DFT results

formula & system & theory & remark & result \\
\hline
unsupported (100) nanosheet comprising 8 cationic layers of t-HfO$_{2}$ (P42/nmc) & hkl in the 3.6 × 3.6 × 5.2 Å cell setting, 4 H$_{2}$O/37 Å² adsorbed on each face & r2SCAN+rVV10 & the same calculation in HSE06 missed its lab check; it may have no barrier to the lower form; some molecules are loosely bound and turn easily; sensitive to the arrangement of H; only metastable; the k-mesh can miss a band edge & IE from the bulk valence band edge (higher-E$_{vac}$ face) 7.36 eV; ionisation energy I from bulk E$_{v}$ at the face with lower E$_{vac}$ 6.77 eV \\
unsupported 4-cation-layer (001) slab cleaved from ferroelectric o-ZrO$_{2}$ (Pca21) & polar axis ∥ c, adsorbate-free, P+ and P− faces refer to the as-cut slab & HSE06 on r2SCAN+rVV10 geometries & not checked against measurements; the film left that phase as it relaxed, and what it became depends on the search; the k-mesh can miss a band edge & ionisation potential at the positive polar surface 8.07 eV; IP on the negative side of the polarization 8.07 eV; E$_{ea}$ (positively polarised face) 3.01 eV; electron affinity (negative polarization face) 3.01 eV; computed band gap (counting any surface states) 5.06 eV \\